Computed values

Ti(OiPr)4 adsorbed on bare TiN(111), ending in Ti, molecular adsorption, coverage 0.68 nm⁻² | rev-vdW-DF2 (remark: may include a change of the slab's magnetic state; at best metastable, as a reacted form is lower in r2SCAN+rVV10) | minimum Ti–Ti bond length, adsorbate to surface: 2.67 Å